Calculated properties

With RPBE, we obtain for W diffusion along the coincidence interface of Mo(110) with Si-terminated 3C-SiC(111) (matched at 6:5 surface cells, rotated by 19.5°, SiC strained by 2.3% and 0.2%) (remark: the same calculation in r2SCAN missed its lab check; an idealized interface) a segregation energy referenced to the solute's lowest-energy site in bulk Mo (negative values favor segregation) of 0.00 eV.
Calculations on lanthanum diffusion along the Σ11 (113)[1-10] symmetric tilt grain boundary in face-centered cubic rhodium with r2SCAN (remark: this method missed its lab check) yield a relative stability of substitutional La (energy above the lowest-energy La state there) of 0.87 eV and an energy of the La_Rh–v_Rh pair above the most favourable La configuration there of 0.00 eV.
With binary-encounter-Bethe (BEB) theory on G0W0 levels//ωB97X-D3(BJ), we obtain for gaseous WH2F4 (name: tetrafluorodihydridotungsten) (remark: not checked against measurements) a kiz (Maxwellian, Te = 2 eV) of 4.4e-17 m³/s, a kiz (Maxwellian, Te = 3 eV) of 6.2e-16 m³/s, a kiz (Maxwellian, Te = 5 eV) of 6.2e-15 m³/s and a kiz (Maxwellian, Te = 10 eV) of 4.5e-14 m³/s.
Calculations on molybdenum hemicarbide (Pbcn) (ζ-Fe2N-type structure, axes a < c < b, in tension along [001], other stresses relaxed) with r2SCAN (remark: not checked against measurements; approximate; only a few wavevectors were tested) yield a Cauchy stress at the first lattice instability (soft-phonon type) of 34.6 GPa and a nominal tensile strain at the onset of instability of 14.2 %.
Calculations on interstitial P in TiSi2 (Fddd) (most stable site, P taken from PH3 with release of H2) with r2SCAN+rVV10 on rescaled r2SCAN geometries (remark: not checked against measurements; the lowest interstitial has a host atom off its site, which may take a high barrier to reach; in the undisturbed crystal it would dissolve less, bind to vacancies more strongly and perhaps move faster) yield a solution energy without ZPE correction of 1.87 eV and a zero-point-corrected dissolution energy (zero-point term from r²SCAN) of 1.68 eV.
With r2SCAN+rVV10, we obtain for a loss peak (mostly the Si-H stretch of SiH2 bonded to N and O; the higher in wavenumber of 2 such) in the infrared difference spectrum (after less before, reacting groups only, field normal to the surface, 20 cm-1 line width) of the step O-SiH2(NHtBu)* + H2O → O-SiH2(OH)* + tBuNH2 (earlier: SiH2(NHtBu)2 binds at O-H and loses NHtBu as tBuNH2) on amorphous InGaZnO4 surface with 6.9 OH groups per nm² (1.2 nm² cell) (remark: not checked against measurements; one small patch, and a learned potential made the glass; the product may have lower forms) an IIR lost per cell (one line of equal height) of 29 km/mol.
With HSE06 on r2SCAN geometries, we obtain for an In atom (bonded to 5 O; to 6 O without the defect; 2.14 Å from the defect) at an O vacancy (charge +2; the missing O was bonded to 3 In and 1 Ga; nearest metals Ga at 1.8 Å, In at 2.1 Å, In at 2.1 Å, In at 2.6 Å and Ga at 3.8 Å) in amorphous indium gallium oxide with an atomic In:Ga ratio of 2:1 (remark: such values missed their lab check, which had only other elements; a learned potential made the glass; includes a lasting rearrangement of the glass) a ¹¹⁵In quadrupole coupling C_Q (eQV_zz/h) of -186 MHz.
With harmonic transition-state theory on optB88-vdW//rev-vdW-DF2, we obtain for the reaction CH3CH(CH3)OH* → CH3CH(CH2)OH* + H* on Ru(0001) precovered with 2.9 CH2CHCH2 per nm² (1.02 nm² cell) (remark: the same calculation in rev-vdW-DF2 missed its lab check on clean surfaces' barriers; any barrier to entering the layer is left out; may be too fast, as any rise to the separated fragments isn't counted) a log10 of the probability of reaction per impinging gas molecule at 300 °C, provided the layer does not block it of -5.3.
With r2SCAN on r2SCAN+rVV10 geometries, we obtain for the reaction Si-O + H2 → Si-H + H-O of one molecule with one Si-O bond in a-MgSiO3 (at one 1.62 Å bond picked for a low product, with the attacked Si bonded to 4 O, and the leaving O to 1 Si and 2 Mg at angles of 91° and 170° to the bond) (remark: barely checked against measurements; a learned potential made the glass; other bonds change too; probably about 0.2 eV too low, to judge by coupled cluster on molecules; the search is unsure in glasses with a metal; includes the molecule's move from another atom, where it may react more easily) a barrier to reaction from the molecule's energetically most favourable state beside the bond of 1.99 eV.
Calculations on the gas-phase oxidative addition IrCl3 + SiH2Cl2 → IrH(SiHCl2)Cl3 with transition-state theory with Eckart tunneling on PBE0-D3(BJ)//ωB97X-D3(BJ) (remark: the same calculation in ωB97M-V missed its lab check on rates; overstated, as the saddle lies below the reactants; may be far slower at low pressure; another path may be far faster; strong spin-orbit coupling is left out) yield a log₁₀ of the rate coefficient in cm³ molecule⁻¹ s⁻¹ at 100 °C in the high-pressure limit of -10.7, a log₁₀ of the rate coefficient in cm³ molecule⁻¹ s⁻¹ at 200 °C in the high-pressure limit of -11.6, a log₁₀ of the rate coefficient in cm³ molecule⁻¹ s⁻¹ at 300 °C in the high-pressure limit of -12.2 and a log₁₀ of the rate coefficient in cm³ molecule⁻¹ s⁻¹ at 400 °C in the high-pressure limit of -12.6.
With harmonic transition-state theory on optB88-vdW//rev-vdW-DF2, we obtain for CCHCHC(ads) → CHCHC(ads) + C(ads) on hexagonal MoSi2(10-11) with Si termination (remark: the same calculation in rev-vdW-DF2 missed its lab check on barriers) a log10 kf(200 °C) in s⁻¹ of -1.8, a log10 kf(300 °C) in s⁻¹ of 0.9, a log10 kf(400 °C) in s⁻¹ of 2.9 and a log10 of the backward rate constant in site⁻¹ s⁻¹ at 300 °C and unit coverages of -0.5.
With r2SCAN+rVV10, we obtain for a loss peak (mostly the bend of OH bonded to Hf and Si) in the infrared difference spectrum (after less before, reacting groups only, field normal to the surface, 20 cm-1 line width) of the step O-HfCl3* + MeOH → O-HfCl2(OMe)* + HCl (earlier: HfCl4 binds at O-H and loses Cl as HCl) on α-cristobalite SiO2(101) with a single-silanol density of 4.9 nm⁻² (1.6 nm² cell) (remark: such values missed their lab check in r2SCAN+rVV10; the product may have lower forms) an ω_harm of 1132 cm⁻¹.
With r2SCAN+rVV10, we obtain for a C atom (bonded to 3 H and C; one of 6 alike) of intact adsorbed Mo(NtBu)2(NMe2)2 on amorphous Al2O3 with 7.2 OH per nm² (coverage 0.45 per nm²) (remark: one small patch, and a learned potential made the glass; the surface is metastable, as it has a lower form; at best metastable, as a reacted form is lower; a bond of the surface opens) an interatomic distance between bonded C and H atoms of 1.09 angstrom, a bond distance R(C–C) of 1.53 angstrom and a height above the topmost non-hydrogen atom of the adsorbate-free surface of 3.6 angstrom.
With DD-PBE0 on HSE06 geometries, we obtain for C on O's site next to N on O's site in HfO2 (Pca21) (charge 0, spin 1/2, on the O site with 4 Hf at a mean 2.18 Å and the O site with 4 Hf at a mean 2.18 Å, about C1 symmetry, nucleus: Hf with 6 O at 2.02 to 2.25 Å and 1 N at 2.53 Å, 3.6 Å from the atom with the most spin) (remark: the electron may be partly the host's own) an integrated spin magnetization in the atom's Voronoi volume of 0.022 electrons.
With RPBE at r2SCAN's lattice, we obtain for P on O's site in β-Ga2O3 (C2/m) (charge +1, at a 3-fold site of O, Cs symmetry) a bond length r(P–O) in the defect centre of 1.761 angstrom.
With HSE06 on r2SCAN geometries, we obtain for an O atom (neighbours Ga at 1.83 Å (which has 4 O), Zn at 1.92 Å (4 O), In at 2.12 Å (5 O); 2.49 Å from the defect) at an O vacancy with one H 2.4 Å away (charge -1; as H on metal; the missing O was bonded to 1 In, 1 Ga and 2 Zn; the metals nearest to the vacant site are In at 1.7 Å, In at 1.9 Å, Ga at 2.5 Å, In at 2.5 Å and In at 3.4 Å) in non-crystalline In–Ga–Zn oxide with [In]:[Ga]:[Zn] = 3:2:1 (remark: such values missed their lab check; a learned potential made the glass; it may ionize in a larger cell; metals trap two of the electrons, and in HSE06 such forms are almost never as stable as charge +1) a C_Q(¹⁷O) of 3.67 MHz and an asymmetry parameter η of the electric field gradient tensor of 0.71.
With ωB97M-V/C-PCM//B3LYP-D4, we obtain for HF2⁻-induced Ge–Ge cleavage of Ge(OH)F2-GeH3 in water (cluster model for Ge) (3 further explicit waters, etchant at 1 mol/L, associative path) (remark: this method missed its lab check) a ΔG(isolated reactants → TS4 with 2 H transfers) at 25 °C of 115.8 kJ/mol and a ΔG of the product complex vs. separated reactants (25 °C) of -20.0 kJ/mol.
With r2SCAN+rVV10, we obtain for the reaction Ge-O + HCl → Ge-Cl + H-O of one molecule with one Ge-O bond in a-GeO2 (at one 1.74 Å bond picked for a low product, with the attacked Ge bonded to 4 O, and the leaving O to 2 Ge at an angle of 136° to the bond) (remark: not checked against measurements; a learned potential made the glass) an E(pre-reaction complex) − E(empty glass) − E(free molecule) of -0.48 eV.
With HSE06 ΔSCF on r2SCAN geometries, we obtain for O on As's site next to a vacancy of Al in zinc-blende AlAs (F-43m) (charge -2, atom: As with 3 Al at 2.40 to 2.41 Å, 2.2 Å from the defect) (remark: such values missed their lab check; one k-point can split like atoms by about 0.3 eV) an As 3d binding energy shift with respect to the pristine bulk of -1.50 eV.
With r2SCAN on r2SCAN+rVV10 geometries, we obtain for a free-standing (-111) slab of monoclinic (P21/c) HfO2 with 6 cation layers (bare, doped with 2 Y for Hf and 1 O vacancy per 44 Å² cell, dopants in the outermost cation layer) (remark: the same calculation in r2SCAN+rVV10 missed its lab check) a segregation energy relative to the middle of the film (negative = favorable) of -1.195 eV per Y.
Calculations on a single Ni adatom on monolayer MoTe2 with r2SCAN+rVV10 yield a nearest-neighbour distance to Te at the saddle point for the most facile hop of 2.29 angstrom, a transition-state height above the clean surface's topmost atom, for the lowest-barrier hop of 1.08 angstrom, a net atomic charge from Bader analysis at the saddle of the easiest hop of 0.05 e and an abs(μ_spin) on the adatom (Hirshfeld, easiest-hop saddle) of 0.00 μB.
With HSE06, we obtain for the Pd_{i} defect in B1 lead monosulfide (remark: a lower state may be missing; a further charge may be stable; this method missed its lab check) a sole stable charge state of 0.00 e.
With HSE06-D3(BJ)//r2SCAN+rVV10, we obtain for the reaction GaI3* → GaI3(g) at the added Ga atom (originally bonded to 6 F) on GaF3(01-12) plus one GaF3 unit (2.01 nm² cell) (remark: not checked against measurements; a state may be metastable) a ΔE_des of the etch product of 1.94 eV.
Calculations on the gas-phase ion-pair formation e⁻ + Ti(OMe)3(OSiMe3) → Ti(OMe)3⁺ + OSiMe3⁻ + e⁻ with PBE0-D3(BJ)//ωB97X-D3(BJ) (remark: not checked against measurements) yield a thermochemical threshold at 0 K of 8.56 eV.
Calculations on the aqueous cleavage of the Si-O bond of SiF-O at a corner of the cube Si8O12, whose other corners bear H (a cluster model of SiO2) by HF2⁻ (3 further explicit waters, etchant at 1 mol/L, associative path) with ωB97M-V/SMD//B3LYP-D4 (remark: this method missed its lab check) yield a Gibbs energy change ΔG for forming the prereaction complex from the separated reactants at 25 °C of 29.5 kJ/mol, a Gibbs free energy of the first transition state (Si-F bond formation) relative to the separated reactants at 25 °C of 41.4 kJ/mol, a Gibbs free energy of the first intermediate (adduct) relative to the separated reactants at 25 °C of 25.2 kJ/mol, a G_rel of the second TS (H transfer and Si–F bond formation, 25 °C, zero at the isolated reactants) of 41.8 kJ/mol, a Gibbs free energy change from the separated reactants to the second intermediate, an adduct, at 25 °C of 29.2 kJ/mol and a Gibbs energy ΔG at 25 °C of the third intermediate (an adduct) referenced to infinitely separated reactants of 15.8 kJ/mol.
With r2SCAN, we obtain for the B_{Ga}-Be_{i} associate in wurtzite gallium mononitride (P63mc) (charge +2, Cs symmetry, local vibrational mode: the 7th highest of 13, mostly of atoms other than the defect's B and Be, in a phonon gap) (remark: its lab check passed, but had no case like this) a harmonic vibrational wavenumber of 485 cm⁻¹ and a harmonic LVM frequency for ¹⁰B instead of ¹¹B at the defect B site of 486 cm⁻¹.
With DD-RSH-CAM, we obtain for Sb on Ba's site in rhombohedral BaTiO3 (R3m) (remark: this charge state isn't settled) a nearest-neighbour Sb–O distance, charge state +3 of 1.92 angstrom, a displacement of Sb from the lattice site in charge state +3 of 1.00 angstrom, a nearest-neighbour Sb–O distance, charge state +1 of 2.10 angstrom and a displacement of Sb from the lattice site in charge state +1 of 0.80 angstrom.
With optB88-vdW//rev-vdW-DF2, we obtain for the dissociation of adsorbed CH3OH into adsorbed CH2OH and H on CH2CHCHCH2-precovered Mo(110) (1.8 CH2CHCHCH2 per nm²) (1.12 nm² cell) (remark: not checked against measurements; the layer has a lower arrangement that the search missed) a ΔE of reaction with adsorbates at infinite separation of -0.61 eV.
With PBEsol, we obtain for the band of the symmetric Si-Cl stretch of Cl bonded to Si (mixed with the Ge-Si stretch of Si bonded to three Cl and Ge; one mode per cell) at the reacting site after the step SiHCl3(g) → SiCl3* + H* (at the two atoms of one dimer (bare Ge and bare Ge)) on clean Si(001)-2×1 (2.4 nm² cell) (remark: the product may have lower forms) an ω_harm of 502 cm⁻¹.
Calculations on ZnSe (F-43m) (in tension along [110], other stresses relaxed) with r2SCAN yield a true stress σ at a tensile strain of 1% of 0.80 GPa, a true stress σ at a tensile strain of 2.5% of 1.94 GPa, a true stress σ at a tensile strain of 5% of 3.67 GPa, a true stress σ at a tensile strain of 7.5% of 5.18 GPa, a true stress σ at a tensile strain of 10% of 6.44 GPa and a true stress σ at a tensile strain of 12.5% of 7.50 GPa.
With r2SCAN ΔSCF on r2SCAN+rVV10 geometries, we obtain for a C atom (bonded to H, 2 C and Mo, and to Co of the surface) of intact adsorbed Mo(C6H6)2 on adsorbate-free Co (0001) facet (coverage 1.19 per nm²) (remark: its lab check passed, but had no case like this; partly dissociated, with a bond stretched by over 18%) a C 1s binding energy (referenced to the Fermi level, calibrated to one measured line) of 284.12 eV.
With PBEsol on r2SCAN geometries, we obtain for vacancy-assisted Pd migration in rhodium monosilicide (Pnma) (on Si's site, paired with a vacancy of Si, axes b < a < c) (remark: the same calculation in r2SCAN missed its lab check) a diffusion activation energy at constant vacancy concentration of 0.27 eV.